Computed values

Formula	Symmetry	Functional	Calculated least direct gap [eV]	Calculated band gap with spin-orbit coupling [eV]
K2AgInF6 (potassium silver indium fluoride)	R-3, No. 148	HSE06	3.96	3.88
Rb3NaCr2O8	P-3m1	HSE06	4.54	4.54